Calculated properties

hexagonal boron nitride, O replacing N complexed with Si replacing B, at the measured lattice, charge +1, spin 1/2, about Cs symmetry, nucleus: B with 3 N at 1.44 to 1.46 Å, 3.13 Å from the atom with the most spin by HSE06 hybrid DFT (remark: in a test radical the isotropic part was over 25% off the all-electron value) => smallest-magnitude ¹¹B A-tensor principal component 1.21 MHz, principal ¹¹B hyperfine coupling constant with the second-largest absolute value -1.53 MHz, principal ¹¹B hyperfine coupling constant with the largest absolute value -2.36 MHz, core spin-polarisation contribution to the ¹¹B Fermi contact term 0.54 MHz